Calculations on an O dangling bond (backed by one Si) with added H near the interface of SiO2 on Si(001) (model 2) (depth in a-SiO2 = 3.8 Å, relative to interface 2) with HISS (remark: one site in one model; shallow levels aren't counted; a lower structure may be missing) yield a stable charge state throughout the Si band gap of 0.00 e. Calculations on a Si dangling bond (backed by three Si, a model of the Pb1 centre) with added H near the interface of Si4O5N2 on Si(001) (located in Si, interface 2 at a distance of 1.1 Å) with HISS (remark: one site in one model; shallow levels aren't counted; a lower structure may be missing) yield a stable charge state throughout the Si band gap of 0.00 e.